{"formula": "Li5PSe", "sg": "P4/mmm, No. 123", "xc": "PBEsol", "minimum optical phonon frequency ω_min at the Γ point (imaginary modes negative) [cm^-1]": 125.4, "average electronic part of the relative permittivity": 6.149, "orientationally averaged refractive index in the long-wavelength limit": 2.480, "birefringence Δn (ne − no)": 0.006}
{"formula": "MgTi2Ir", "sg": "Fm-3m, No. 225", "xc": "optPBE-vdW", "remark": "without LO-TO splitting", "maximum zone-center phonon frequency (no LO-TO splitting) [cm^-1]": 324}